Calculations on Sc4TiN5 (scandium titanium nitride) (space group C2/m, monoclinic) (spin-orbit: if heavy) with DFT (r2SCAN) yield a logarithmic mean energy of the phonons that couple in r2SCAN, with any correction for spin-orbit coupling of 42.6 meV and a product of λ and the phonons' mean square energy in r2SCAN, with any correction for spin-orbit coupling of 704 meV².
Calculations on Sr3As4 (strontium arsenide) (space group Fdd2, orthorhombic) with DFT (r2SCAN) yield a formation energy of -1.15 eV per atom.
Calculations on Li5ReN4 (space group Pmmn) with hybrid DFT (HSE06) yield a theoretical band gap of 4.09 eV.
Calculations on Zn5In2S8 (space group I-4m2) with DFT (r2SCAN) yield a net magnetic moment of 0.00 μB per atom.
With hybrid DFT (HSE06), we obtain for Mg4VO5 (magnesium vanadium oxide) (space group C2/m, monoclinic) a theoretical least direct gap of 3.46 eV.
Calculations on pilsenite (Bi4Te3) with r²SCAN+D4 yield a density of 8.27 g/cm³, an energy above competing phases of -6 meV/atom and a states at Fermi level of 0.02 per eV per atom. As measured, Bi4Te3 (R-3m) has a density of 8.45 g/cm³ (pilsenite).
With DFT (r2SCAN), we obtain for Li2MgTiO4 (lithium magnesium titanium oxide) (space group C2, monoclinic) a formation energy of -2.87 eV per atom.
With HSE06, on the structure from r²SCAN, of the electrons alone, at long wavelengths, we obtain for NaCuZrS3 (sodium copper zirconium sulfide) (space group Cmcm, orthorhombic) a birefringence in HSE06 of 0.674 and a refractive index in HSE06 of 2.620.
Calculations on the (0001) surface of SrCe2N3 (strontium cerium nitride) (space group P6_3/mmc, hexagonal) with DFT (r2SCAN) yield a surface energy of 1.09 J/m².
Calculations on TlSr2BiO6 (thallium strontium bismuth oxide) (space group C2/m, monoclinic) with DFT (r2SCAN) yield a formation energy of -1.85 eV per atom.
Calculations on Ag2InGaTe4 (space group I-4) with Boltzmann equation in r²SCAN+rVV10 yield a share of the lattice thermal conductivity that is tunnelling between modes at 300 K by the Boltzmann equation in r2SCAN of 5.55 %, a ratio of the best direction's lattice thermal conductivity to the worst's at 300 K by the Boltzmann equation in r2SCAN of 1.06, a lattice thermal conductivity in its worst direction at 300 K by the Boltzmann equation in r2SCAN of 1.42 W/(m K), a mean width of the phonons, as a share of their frequency, at 300 K by the Boltzmann equation in r2SCAN of 4.23 % and a mean lattice thermal conductivity in r2SCAN with dispersion forces at 300 K of 1.47 W/(m K).
With Boltzmann equation in the hybrid HSE06, we obtain for YSc(BO3)2 (space group R-3, rhombohedral) a share of the lattice thermal conductivity that is tunnelling between modes at 300 K by the Boltzmann equation in HSE06 of 3.33 %, a ratio of the best direction's lattice thermal conductivity to the worst's at 300 K by the Boltzmann equation in HSE06 of 1.20, a lattice thermal conductivity in its worst direction at 300 K by the Boltzmann equation in HSE06 of 8.47 W/(m K), a mean width of the phonons, as a share of their frequency, at 300 K by the Boltzmann equation in HSE06 of 1.57 %, a mean lattice thermal conductivity at 300 K by the Boltzmann equation in HSE06 of 9.58 W/(m K) and a mean lattice thermal conductivity in HSE06 at 300 K in grains of 20 nm of 4.08 W/(m K).
Calculations on LiSc3S4 (lithium scandium sulfide) (space group C2/m, monoclinic) with DFT (r2SCAN) yield a bulk modulus of 85 GPa.
Calculations on NdCoSi2 (neodymium cobalt silicide) (space group Cmcm, orthorhombic) with DFT (r2SCAN) yield a density of 6.29 g/cm³, an energy above competing phases of -19 meV/atom and a states at Fermi level of 0.47 per eV per atom.
Calculations on CrB-type HfAl (space group Cmcm) with DFT (r2SCAN) yield a shear modulus of 82 GPa and a Young's modulus of 201 GPa.
Calculations on InSCl (space group P2_1/c, monoclinic) with hybrid DFT (HSE06) yield a theoretical least direct gap of 3.44 eV and a theoretical band gap with spin-orbit coupling of 3.43 eV.
Calculations on Ba3TaP3O (space group Pnma, orthorhombic) with perturbation theory (r²SCAN) yield an electronic permittivity, as AMSET was given it of 6.3.
Calculations on the (010) surface of Sc4Sb3S (space group Cmmm, orthorhombic) with DFT (r2SCAN) yield a surface energy of 0.56 J/m².
With r²SCAN+rVV10, we obtain for the (101) surface of Pd3Ge (space group I4/mcm) a work function of 4.92 eV.
Calculations on brannerite-type MgV2O6 (temperature: 300) with hybrid DFT (HSE06) yield a lattice thermal conductivity along c at 300 K by the Boltzmann equation in HSE06 of 2.34 W/(m K).
Calculations on the (010) surface of CaMnSnO4 (calcium manganese tin oxide) (space group Pmc2_1, orthorhombic) with r²SCAN+U yield an ionization potential of 4.55 eV.
With DFT (PBEsol), we obtain for Sc4TaN5 (scandium tantalum nitride) (space group Immm, orthorhombic) a phonon-limited resistivity at 300 K along the best direction of 21.20 μΩ cm, a ratio of the highest to the lowest resistivity by direction of 3.10, a phonon-limited resistivity at 77 K by Ziman's formula of 3.76 μΩ cm, a rise of the phonon-limited resistivity with temperature at 300 K of 0.424 % per K, a Drude lifetime of the electrons at 300 K of 7.3 fs and a plasma energy in PBEsol of 4.68 eV.
Calculations on α-Ga2O3 with hybrid DFT (HSE06) yield a theoretical least direct gap of 4.89 eV, a theoretical band gap with spin-orbit coupling of 4.64 eV, a density of 6.47 g/cm³ and an energy above competing phases of 29 meV/atom. Measurements on it find a smallest direct gap of 5.3 eV (α (corundum)), a band gap of 5.1 eV (α, corundum) and a density of 6.44 g/cm³ (alpha).
Calculations on Li4FeSbO6 (space group C2, monoclinic) with derived from displacements and Berry phases for the dielectric response (r²SCAN+U) yield a mean frequency of the polar vibrations of 227 cm⁻¹.